We ran rev-vdW-DF2 on SiI2CH3(ads) → CH3(ads) + SiI2(ads) on mixed-terminated (Si/Ti) Ti5Si3(0001) (remark: the program warned about an electronic state) and found that its breaking C-Si bond distance at the TS is 2.91 Å, its abs(ν_imag) at the TS, rigid slab is 155 cm⁻¹, its q_Bader(ads) at the TS is -1.25 e and its ΔE_ZPE‡ for the forward reaction is -0.07 eV.